First-principles data

Formula; Space group; Theory; Calculated band gap E_g [eV]
tetragonal C1 Ca2 La4 N1 Sn2; I4/mmm; vdW-DF; 0.00
monoclinic ordered In₁.₅Al₀.₅SbTe₃; C2/m; hybrid DFT (HSE06); 0.00